Computed values

| formula | system | theory | remark | result |
|---|---|---|---|---|
| the gas-phase reaction Ti(OMe)3(OEt) → TiH(OMe)3 + MeCHO | - | r2SCAN-D4//PBE0-D3(BJ) | not checked against measurements; the saddle lies below the separated products | single-step enthalpy barrier at 298 K 203.3 kJ mol⁻¹ |
| the gas-phase reaction BaEt2 → BaHEt + C2H4 | - | r2SCAN-D4//PBE0-D3(BJ) | not checked against measurements; the saddle lies below the separated products | single-step enthalpy barrier at 298 K 75.6 kJ mol⁻¹ |
| gas-phase reaction ZnEt2 + NH3 → ZnEt(NH2) + C2H6 | - | ωB97M(2)//PBE0-D3(BJ) | not checked against measurements; the barrier from the reactants' complex may be much higher | single-step enthalpy barrier at 298 K from separated reactants 110.2 kJ mol⁻¹ |
| gas-phase reaction Co(iPr-amd)2 → CoH(iPr-amd) + CH3CH(CH3)NC(CH3)NC(CH3)CH3 | iPr-amd: N,N'-diisopropylacetamidinate | r2SCAN+rVV10//PBE0-D3(BJ) | the same calculation in ωB97M-V missed its lab check on main-group barriers; the saddle lies below the separated products | single-step activation enthalpy at 298 K 141.7 kJ mol⁻¹ |
| gas-phase reaction H2O + Si(CH3)(OSiH3)3 → CH4 + Si(OH)(OSiH3)3 | second reactant: a molecular model of a methyl; surface modeled: a low-k organosilicate | ωB97M-V//ωB97X-D3(BJ) | not checked against measurements | activation enthalpy at 298 K relative to the separated reactants on the singlet surface 169.2 kJ mol⁻¹ |
| gas-phase reaction between SiBr4 and CH3 yielding SiBr3 and CH3Br by abstraction | - | ωB97M-V//ωB97X-D3(BJ) | this method missed its lab check on activation energies | ΔH‡ (298 K, doublet path, vs. separated reactants) 88.5 kJ mol⁻¹ |
| gas-phase reaction Al(CH3CH(CH2)CH3)Cl2 → AlHCl2 + CH3C(CH2)CH3 | - | r2SCAN+rVV10//PBE0-D3(BJ) | the same calculation in ωB97M-V missed its lab check on main-group barriers; the saddle lies below the separated products | single-step activation enthalpy at 298 K 98.5 kJ mol⁻¹ |
| addition reaction MoOCl4 + HI → Mo(OH)Cl4I in the gas phase | - | CCSD(T)//ωB97X-D3(BJ) | not checked against measurements; its basis overbinds saddles with such heavy atoms, so the barrier is probably too low | activation enthalpy at 298 K relative to the separated reactants on the singlet surface 108.6 kJ mol⁻¹ |
| Rh(CH2CHCH2)(CO) + H2O → RhH(CH2CHCH2)(OH)(CO) (gas phase, oxidative addition) | - | CCSD(T)//ωB97X-D3(BJ) | the same calculation in ωB97M-V missed its lab check on activation energies; its basis overbinds saddles with such heavy atoms, so the barrier is probably too low | activation enthalpy at 298 K relative to the separated reactants on the singlet surface 40.9 kJ mol⁻¹ |
| gas-phase reaction Zr(NEt2)(OMe)3 → Zr(NHEt)(OMe)3 + C2H4 | - | r2SCAN-D4//PBE0-D3(BJ) | not checked against measurements | single-step enthalpy barrier at 298 K 263.7 kJ mol⁻¹ |
| the gas-phase reaction MoOCl4 + SiH(OSiH3)3 → MoO(Si(OSiH3)3)Cl3 + HCl | second reactant: a molecular model of a hydride; surface modeled: silica | PBE0-D3(BJ)//ωB97X-D3(BJ) (ωB97X-V for some structures) | not checked against measurements | activation enthalpy at 298 K relative to the separated reactants on the singlet surface 88.6 kJ mol⁻¹ |
| the gas-phase protolysis MoOF4 + CH3OH → MoO(CH3O)F3 + HF | - | r2SCAN-D4//ωB97X-D3(BJ) | the same calculation in ωB97M-V missed its lab check on activation energies | activation enthalpy at 298 K relative to the separated reactants on the singlet surface -5.1 kJ mol⁻¹ |
| Ga(C2H5)3 + SiH2Cl2 → Ga(C2H5)2Cl + SiH2ClCH2CH3 (gas-phase ligand exchange) | - | r2SCAN-D4//ωB97X-D3(BJ) | not checked against measurements | activation enthalpy at 298 K relative to the separated reactants on the singlet surface 71.5 kJ mol⁻¹ |
| the gas-phase reaction SiClI3 → SiClI + I2 | - | r2SCAN+rVV10//ωB97M-V | the same calculation in ωB97M-V missed its lab check on main-group barriers; the saddle lies below the separated products | single-step activation enthalpy at 298 K 273.1 kJ mol⁻¹ |
| gas-phase reaction Pb(NEtMe)2 → PbH(NEtMe) + MeN=CHMe | - | CCSD(T)//PBE0-D3(BJ) | not checked against measurements | single-step enthalpy barrier at 298 K 114.3 kJ mol⁻¹ |
| the gas-phase protolysis MoF6 + N2H4 → Mo(NH2NH)F5 + HF | - | PBE0-D3(BJ)//ωB97X-D3(BJ) | the same calculation in ωB97M-V missed its lab check on activation energies | activation enthalpy at 298 K relative to the separated reactants on the singlet surface 19.4 kJ mol⁻¹ |